DFT results

A surface O atom (bonded to H and Si, and to Hf of the adsorbate; 0.6 Å below the adsorbate-free surface's top heavy atom) beside intact adsorbed Hf(OEt)4 on amorphous SiO₂ with 4.1 OH groups/nm² (surface coverage 0.34 nm⁻²) was studied in PBEsol ΔSCF on r²SCAN+rVV10 geometries (remark: its lab check passed, but had no case like this; one small patch, and a learned potential made the glass; the surface is metastable, as it has a lower form; at best metastable, as a reacted form is lower), where its binding energy E_b of the oxygen 1s level with respect to the vacuum level of the surface without adsorbates (calibrated to one measured line) equals 539.28 eV and its O 1s relative binding energy (substrate line set to zero) equals 1.12 eV.